Calculated properties

| Formula | Case | Functional | Remark | Infrared intensity (per cell, field normal to the surface) [km/mol] |
|---|---|---|---|---|
| SiO2(101) (α-cristobalite, 4.9 single silanols/nm²) | band of the Mo-O stretch of O bonded to Mo and Si (mixed with the Si-O stretch of O bonded to Mo and Si; one mode per cell) at the reacting site after the step O-MoCl4* + NH3 → O-MoCl3(NH2)* + HCl (earlier: MoCl5 binds at O-H and loses Cl as HCl), 1.6 nm² per periodic cell | DFT (PBEsol) | not checked against measurements; the product may have lower forms | 390 |
| (2×1) Si(001) with H termination everywhere else | band of the Si-H stretch of SiH2 bonded to two Si (the lower in wavenumber of 2 such; one mode per cell) at the reacting site before the step Cl* + H* → HCl(g) (with one atom from each of two neighbouring top atoms that aren't dimerised (SiH-Cl and SiH-H); each site atom also has an outer H), 2.4 nm² per periodic cell | rev-vdW-DF2 | not checked against measurements | 2.9 |